crystal, space group, theory, theoretical Eg (direct) [eV]
orthorhombic Sr5P2O2, "Pbcm, no. 57", r2SCAN, 1.63